At the DFT-LDA level, ordered Ni₂Ge₀.₇₅Si₀.₂₅ [Pmm2] (ε = +1.5% along [010], all other strain components zero) shows a density of electronic states g(E) within roughly 0.4 eV on either side of the Fermi level of 0.567 states/eV per atom.

At the DFT (PBEsol) level, Si₄C₃ [R3̄m] shows a density of electronic states g(E) within roughly 0.2 eV on either side of the Fermi level of 0.207 states/eV per atom.

According to rev-vdW-DF2, VInP₂Cl₂ [Pm] (biaxially strained by -0.5% in the (100) plane) has a unit-cell edge length a of 4.530 Å, a unit-cell parameter b of 3.389 Å, a lattice parameter c of 8.176 Å, a density ρ of 3.954 g cm⁻³, a mean NN distance of 2.434 Å and a min. Cl–1NN distance of 2.342 Å.

According to DFT (PBE), Y2GeSiO7 [Cm] (on the lattice of La2GeSiO7) has a calculated Eg^dir of 3.764 eV.

According to HSE03, BiSb₃Se₃Te₃ [Cm] has a calculated band gap Eg of 0.26 eV.

According to r2SCAN meta-GGA, VHfO₄ [Pc] (biaxially strained by -1% in the (001) plane) has a net magnetic moment μ of 0.17 Bohr magnetons per atom.

According to RPBE, SnAuAg₂ [P3m1] (biaxially strained by +1.5% in the (0001) plane, cell otherwise fixed) (remark: doubtful) has a density of electronic states g(E) within roughly 0.2 eV on either side of the Fermi level of 0.341 states/eV per atom.

At the PET-MAD-S 1.6 (machine-learned potential) level, ordered InP₀.₂As₀.₈ [R3m] shows an incompressibility of 57 GPa.

At the DFT (PBE) level, SnHf₃O₈ [Pmm2] shows a ΔHf of -3.00 eV per atom.

At the PET-OMat-S (machine-learned potential) level, PbSi₅N₈ [R3̄m] (lattice fixed to that of GeSi₅N₈) shows a Hill-averaged shear modulus GH of 212.1 GPa, an E_VRH of 530.5 GPa, a single-crystal elastic constant C11 of 643.9 GPa, a single-crystal elastic constant C12 of 196.9 GPa, a single-crystal elastic constant C13 of 195.6 GPa and a single-crystal elastic constant C33 of 728.8 GPa.

According to PET-OMAD-S (machine-learned potential), Bi₃InGa₂ [P3̄m1] has a ΔHf of 0.09 eV per atom.

At the PET-OMat-S (machine-learned potential) level, AlPtNb₆ [P4̄m2] (remark: without LO-TO splitting) shows a highest phonon wavenumber at q = 0 (without LO–TO splitting) of 285 1/cm.

At the WC level, Y₄PSe₃ [Pm3̄m] (lattice fixed to that of Y₄PS₃) (remark: doubtful) shows a density of electronic states g(E) within roughly 0.2 eV on either side of the Fermi level of 0.361 states/eV per atom.

At the MACE-MPA-0 (machine-learned potential) level, HgMnTe₂ [P4̄m2] (remark: not the ground state; without LO-TO splitting) shows a highest phonon wavenumber at q = 0 (without LO–TO splitting) of 169 1/cm.

According to PET-OMat-S (machine-learned potential), MnPdCoFe [Pmmm] has a Hill-averaged shear modulus GH of 58.74 GPa, an E_VRH of 157.1 GPa, a ν_VRH of 0.337, an aggregate compressional wave velocity VP of 5.276 km s⁻¹, a speed of sound (shear waves, polycrystal) of 2.617 km s⁻¹ and a Debye temperature from elastic constants of 368.5 K.

According to SevenNet-l3i5 (machine-learned potential), ScIn₃O₆ [R3] has a ΔHf of -2.04 eV per atom.

At the r2SCAN meta-GGA level, Ni₃PdSiGe₃ [Pm] shows a density of electronic states g(E) within roughly 0.2 eV on either side of the Fermi level of 0.262 states/eV per atom.

At the DFT (PBEsol) level, NiCoB₂ [P2₁/m] (-2.4% [001] uniaxial strain) shows a unit-cell edge length a of 3.898 Å, a unit-cell parameter b of 3.015 Å, a lattice parameter c of 5.478 Å, a density ρ of 7.573 g cm⁻³, a mean NN distance of 1.938 Å and a min. Ni–1NN distance of 2.069 Å.

At the DFT (PBEsol) level, AlTaO4 [Pnc2] shows an incompressibility of 212 GPa.

At the DFT (PBE) level, V₂BiYO₈ [I4̄] (remark: without LO-TO splitting) shows a highest phonon wavenumber at q = 0 (without LO–TO splitting) of 802 1/cm.

At the r2SCAN meta-GGA level, NbTi₅N₆ [P3̄m1] (ε = +2.25% along [11̄00], all other strain components zero) shows a density of electronic states g(E) within roughly 0.4 eV on either side of the Fermi level of 0.444 states/eV per atom, an E_strain of 7.470 meV/atom and a uniaxial stress σ (positive in tension) of 11.03 GPa.

At the r2SCAN meta-GGA level, a sheet of ordered W₀.₅Mo₀.₅S₂ (biaxially strained in plane by +0.5%) shows a conduction band minimum below the vacuum level of 4.27 eV.

According to r2SCAN meta-GGA, Fe6GaSn [P4/mmm] (at 15 GPa) has a net magnetic moment μ of 1.76 Bohr magnetons per atom.

According to AM05, CGeSi₁₄ [P4̄2m] has an atomic volume of 18.9 Å³ per atom.